DFT results

Formula  Symmetry  Case  Theory  Remark  Result
theta-aluminum(III) oxide  -  H interstitial (H(i)), charge +1, Cs symmetry, local vibrational mode: the highest of 2, mainly a stretch of O-H  r2SCAN  -  fraction of the mode's kinetic energy localized on the defect's H atom 0.94; modal KE fraction (O neighbour, 0.97 Å from defect H) 0.06
HfO2  Pca21  Al on Hf's site next to interstitial H, charge 0, C1 symmetry, local vibrational mode: the 2nd highest of 2, a bend or wag of H across its bond to O  r2SCAN  -  fraction of the mode's kinetic energy localized on the defect's H atom 0.94; modal KE fraction (O neighbour, 0.98 Å from defect H) 0.04
GaN (gallium mononitride)  -  N interstitial complexed with B replacing Ga (N(i)–B(Ga)), charge +3, Cs symmetry, local vibrational mode: the 13th highest of 13, in a phonon gap  r2SCAN  -  fractional contribution to the mode kinetic energy from the greater contributor of 2 nitrogen atoms 1.32 Å from the defect's nitrogen 0.18; fraction of the mode's kinetic energy on an N atom 1.32 Å from the defect N (smaller fraction of 2 such atoms) 0.16; modal KE fraction (N neighbour, 1.46 Å from defect B) 0.11; modal KE fraction (N neighbour, 1.45 Å from defect B) 0.09; fraction of the mode's kinetic energy localized on the defect's B atom 0.08
wurtzite AlN  P63mc  interstitial Al, charge +3, Cs symmetry, local vibrational mode: the highest of 2, mostly of atoms other than the defect's Al  r2SCAN  may lie within the host's longitudinal optical band  fraction of the mode's kinetic energy on a nearby N atom (larger contribution of 2 such atoms) 0.36; fraction of the mode's kinetic energy on one Al atom 2.44 Å from the defect Al atom 0.15; modal KE fraction (N neighbour, 1.82 Å from defect Al) 0.10; mode kinetic energy fraction on the smaller contributor of 2 nearby N atoms 0.07; fractional contribution to the mode kinetic energy from the greater contributor of 2 aluminum atoms 2.40 Å from the defect's aluminum 0.04; fraction of the mode's kinetic energy localized on the defect's Al atom 0.03